Ba3In2Ga3 [P6_3/mmc, hexagonal] by r2SCAN meta-GGA -> orbital-resolved DOS at EF for Ba 5d (eV⁻¹ per Ba atom) 0.45, orbital-resolved DOS at EF for In 5s (eV⁻¹ per In atom) 0.025, orbital-resolved DOS at EF for In 5p (eV⁻¹ per In atom) 0.25, orbital-resolved DOS at EF for Ga 4s (eV⁻¹ per Ga atom) 0.031, orbital-resolved DOS at EF for Ga 4p (eV⁻¹ per Ga atom) 0.33
Mg3Zr2Ga3 [Pmmm] by r2SCAN meta-GGA -> zz component of the Zr electric-field-gradient tensor in its principal axis system -1.85 ×10²¹ V/m², zirconium electric field gradient (EFG) asymmetry parameter 0.69, size of the Zr NMR quadrupolar coupling CQ 7.88 MHz, frequency of the uppermost Zr NQR line 2.19 MHz
MgVCu4Al2 [P4/mmm, tetragonal] by r2SCAN meta-GGA -> zz component of the Mg electric-field-gradient tensor in its principal axis system 0.35 ×10²¹ V/m², magnesium electric field gradient (EFG) asymmetry parameter 0.27, size of the Mg NMR quadrupolar coupling CQ 1.67 MHz, frequency of the uppermost Mg NQR line 0.493 MHz, zz component of the V electric-field-gradient tensor in its principal axis system 0.85 ×10²¹ V/m², vanadium electric field gradient (EFG) asymmetry parameter 0.64
Cs3Hg2CdBr9 [P-3m1, trigonal] by r2SCAN+rVV10 -> shortest Cd–Br distance 2.74 Å, shortest Hg–Br distance 2.77 Å, shortest Cs–Br distance 3.90 Å
C8H8N8S2Zn [P-1, triclinic] by HSE06 hybrid DFT -> theoretical minimum direct energy gap 4.78 eV, theoretical Eg^SOC 4.78 eV
GaSnBr3 [R3c] by r2SCAN+rVV10 -> me* 1.10 m_e
SrAg2SnBr6 [R-3, rhombohedral] by r2SCAN+rVV10 -> n-type DOS effective mass 1.4 m_e, 300 K effective density of conduction-band states NC 3.9e+19 cm^-3, energy separation to the next conduction band 0.34 eV, effective hole mass 2.7 m_e, mdh* 7.7 m_e, effective density of states for holes at T = 300 K 5.4e+20 cm^-3
Ra4SrH10 [R-3m, rhombohedral] by r2SCAN meta-GGA -> volume 22.1 Å3/atom
C15 EuPd2 by r2SCAN meta-GGA -> formation energy -0.75 eV atom⁻¹
Mg2PtSi2 [P4/mbm, tetragonal] by r2SCAN meta-GGA -> theoretical Eg^SOC 0.00 eV
Cs2ThAt6 [Fm-3m] by r2SCAN+rVV10 -> me* 3.00 m_e
Sr2AgSn3 [Pmm2, orthorhombic] by r2SCAN meta-GGA -> electronic DOS at the Fermi energy 0.34 per eV per atom
Cu2GaCrO4 [P-3m1, trigonal] by r2SCAN+U -> pressure derivative of the band gap 24.6 meV/GPa, theoretical dE_g/d ln V -4.02 eV, theoretical volume deformation potential of the minimum direct band gap -3.97 eV, slope of ln(magnetic moment) vs. ln(volume) 0.25, bulk modulus 163 GPa
NiV(PO4)2 [P21/m] by r2SCAN+U -> theoretical minimum direct energy gap 1.46 eV
RbSrBO3 [P6_3/mmc, hexagonal] by r2SCAN meta-GGA -> formation energy relative to the convex hull 22 meV/atom, atomisation energy per atom 5.57 eV atom⁻¹, ρ 4.10 g/cm^3
AgGa4S7 [Pmn21] by r2SCAN+rVV10 -> formation energy relative to the convex hull 133 meV/atom, atomisation energy per atom 3.65 eV atom⁻¹, ρ 3.53 g/cm^3
Y2RhSi3 [P63/mmc] by r2SCAN meta-GGA -> G-modulus 75.6 GPa, Young's modulus E 185 GPa, lateral contraction ratio ν 0.22, ρ 5.31 g/cm^3, bulk modulus 106 GPa, universal anisotropy index (5G_V/GR + KV/KR − 6) 0.32
CuMoTeO6 [P-42_1m, tetragonal] by r2SCAN+rVV10 shifted to the HSE06 gap -> n(E ⊥ c) at 589 nm 2.45, refractive index at 589 nm for light polarized along c 2.12
YRhCuAu [Pmmm, orthorhombic] by r2SCAN meta-GGA -> unscreened Drude plasma energy 3.47 eV, minimum principal-axis bare plasma energy ħω_p,min 3.37 eV, energy of the lowest plasmon mode 12.68 eV, opaque-surface solar absorptance α_sol 42 %, visible light transmittance of a 10 nm film 16 %, width of the hyperbolic frequency range 0.00 eV
Y2TaPt4Ga3 [P-4m2, tetragonal] by r2SCAN meta-GGA -> zz component of the Y electric-field-gradient tensor in its principal axis system -3.54 ×10²¹ V/m², yttrium electric field gradient (EFG) asymmetry parameter 0.67
EuPt2As2 [P4/nmm] by r2SCAN meta-GGA -> maximum ρλ over the transport axes 37.1 ×10⁻¹⁶ Ω m²
Ti2Ru3Ga [P-3m1] by r2SCAN meta-GGA -> Bader volume averaged over Ti sites 8.9 Å³, Bader volume averaged over Ru sites 18.2 Å³, Bader volume averaged over Ga sites 12.0 Å³
CrMn2GeN [I4/mcm, tetragonal] by r2SCAN meta-GGA -> incompressibility 100 GPa
Sr3Mg4Au4 [Immm, orthorhombic] by r2SCAN meta-GGA -> orbital-resolved DOS at EF for Sr 4d (eV⁻¹ per Sr atom) 0.58, orbital-resolved DOS at EF for Au 5d (eV⁻¹ per Au atom) 0.032